Calculated properties

We ran r²SCAN+rVV10 on the etch step (*N)2(*NH)Si(NH2) + HF(g) + H2O(g) → (*N)2(*NH)SiF + H2O(g) + NH3(g) (HF replacing NH2, with H2O as the proton's relay) on a-Si3N4 with 4.3 NH2/nm² and 4.3 NH/nm² (at the Si that starts bonded to N at 1.71, N at 1.71, N at 1.81 and N at 1.85 Å, whose 1.71 Å bond breaks, 1.16 nm² cell) (remark: this method missed its lab check on barriers; a higher saddle may lie on the way; its edge-sharing tetrahedra may be unusually reactive; one patch of a glass that a learned potential made; one site of one small amorphous model; the saddle covers only part of the step; the surface is metastable, as it has a lower form) and found that its reaction barrier measured from the adsorbed initial state is 1.13 eV, its E(TS) − E(separated reactants) is -0.61 eV and its E_a,rev (from adsorbed products) is 1.42 eV.
We ran HSE06-D3(BJ)//r²SCAN+rVV10 with a ωB97M-V cluster correction on the etch step (*Si)SiF3 → *SiF + SiF2(g) (SiF2 leaving; once the site has reacted with 2 HF) on hydrogen-terminated silicon (110) with one Si-H bond per top-layer atom (1.25 nm² cell) (remark: r2SCAN+rVV10 missed its lab check on barriers; a lower path may exist) and found that its kinetic barrier is 1.71 eV.
We ran r²SCAN+rVV10 on the reaction O-Zr(NEtMe)3* → O-ZrH(NEtMe)2* + MeN=CHMe (β-hydride elimination; following O-H* + Zr(NEtMe)4 → O-Zr(NEtMe)3* + HNEtMe; the grafted Zr is bonded to one O and one OH of the surface) on hydroxylated α-cristobalite SiO2(101) (single silanols, 4.9 OH/nm²) (1.63 nm² cell) (remark: not checked against measurements) and found that its barrier height ΔE‡ is 1.54 eV, its activation barrier for the reverse reaction, starting from the adsorbed products is 0.25 eV and its maximum rise in energy from any state to a later one on the full reaction and desorption profile is 2.38 eV.
When the reaction N-H* + AlH3(NEtMe2) → N-AlH2(NEtMe2)* + H2 (first ligand exchange) on AlN(10-10) passivated with one NH2 group per top-layer Al and one H atom per top-layer N (0.93 nm² cell) is calculated with HSE06-D3(BJ)//r²SCAN+rVV10 (remark: r2SCAN+rVV10 missed its lab check on barriers; a higher saddle may lie on the way), the ΔE‡ relative to the adsorbed reactants is 0.91 eV, the ΔE‡ relative to separated reactants is -0.22 eV and the activation barrier for the reverse reaction, starting from the adsorbed products is 0.88 eV.
When the etch step (*Ge)2GeF2 + H2O(g) → (*Ge)GeF2(OH) + *GeH (H2O breaking the Ge-Ge back bond; once the site has reacted with 1 HF) on hydrogen-terminated germanium (111) with one Ge-H bond per top-layer atom (1.25 nm² cell) is calculated with HSE06-D3(BJ)//r²SCAN+rVV10 (remark: r2SCAN+rVV10 missed its lab check on barriers), the reaction barrier measured from the adsorbed initial state is 1.62 eV, the E(TS) − E(separated reactants) is 1.32 eV and the reverse activation barrier is 1.03 eV.
We ran HSE06-D3(BJ)//r²SCAN+rVV10 on the reaction CCl4(g) → CCl3* + Cl* (dissociative adsorption; CCl3 goes to the As atom and Cl to the Ga atom) at two top atoms that face each other across a trough (bare Ga and bare As) on unpassivated clean GaAs(110) surface (1.35 nm² cell) (remark: r2SCAN+rVV10 missed its lab check on barriers; its electronic state is in doubt; the path was followed in a higher electronic state) and found that its activation energy with respect to the adsorbed reactant is 0.72 eV, its apparent activation energy (TS relative to the separated reactants) is 0.15 eV, its barrier for the reverse reaction is 1.82 eV and its overall energy barrier (largest rise from any state to a later one) is 0.72 eV.
We ran r²SCAN+rVV10 on the reaction O-H* + HfCl4 → O-HfCl3* + HCl (first ligand exchange) on hydroxylated monoclinic HfO2(-111) surface with terminal and bridging OH densities of 2.3 and 2.3 nm⁻², respectively (1.31 nm² cell) (remark: this method missed its lab check on barriers; other bonds change too) and found that its activation energy with respect to the adsorbed reactant is 1.09 eV.
When the reaction O-Sn(tBu)(NMe2)2* + H2O → O-Sn(tBu)(NMe2)(OH)* + HNMe2 (co-reactant's ligand exchange; following O-H* + Sn(tBu)(NMe2)3 → O-Sn(tBu)(NMe2)2* + HNMe2; the grafted Sn is bonded to one O of the surface) on bixbyite In2O3(111) ALD starting surface with 3.4 bridging hydroxyls (OH) per nm² (1.78 nm² cell) is calculated with r²SCAN+rVV10 (remark: this method missed its lab check on barriers; a higher saddle may lie on the way), the activation energy with respect to the adsorbed reactant is 1.12 eV, the apparent activation energy (TS relative to the separated reactants) is 0.31 eV and the E_a,rev (from adsorbed products) is 0.59 eV.
When the etch step (*GeH)(*Si)2Si(OH) + H2O(g) + H2O(g) → (*GeH)(*Si)Si(OH)2 + *SiH + H2O(g) (H2O breaking the Si-Si back bond, with a second H2O as the proton's relay) on Si0.5Ge0.5(100) with each Si–Ge dimer capped by OH at Si and H at Ge, alternating sides along the row (at the Si that starts bonded to O at 1.66, Si at 2.35, Si at 2.36 and Ge at 2.47 Å, whose 2.36 Å bond breaks, 1.22 nm² cell) is calculated with r²SCAN+rVV10 (remark: this method missed its lab check on barriers; one random arrangement of the alloy), the reaction barrier measured from the adsorbed initial state is 1.80 eV, the E(TS) − E(separated reactants) is 0.45 eV and the E_a,rev (from adsorbed products) is 1.76 eV.
When the etch step *GaF + HF(g) → *GaF-F + H (on 1 O), where F is shared with In (HF splitting its H-F bond; once the site has reacted with 1 HF) on bare amorphous InGaZnO4 (at a site with one Ga that starts bonded to O at 1.87, O at 1.89, O at 1.90, O at 1.94 and F at 2.20 Å, 1.16 nm² cell) is calculated with HSE06-D3(BJ)//r²SCAN+rVV10 (remark: not checked against measurements; a barrierless path may exist; a higher saddle may lie on the way; one patch of a glass that a learned potential made; the reference surface relaxed to a lower form; the saddle covers only a later part of the step), the activation energy E_a referenced to the path's starting point is 0.18 eV, the E(TS) − E(separated reactants) is -0.91 eV and the overall energy barrier (largest rise from any state to a later one) is 0.20 eV.
When the etch step ClF3(g) → ClF2 (on 1 Al and 1 O) + F (on 1 Al) (ClF3 breaking its Cl-F bond) on clean amorphous Al2O3 surface (1.11 nm² cell) is calculated with r²SCAN+rVV10 (remark: not checked against measurements; no saddle was found; one patch of a glass that a learned potential made; the barrier from the intact adsorbed state is unknown), the activation energy E_a referenced to the path's starting point is 0.00 eV.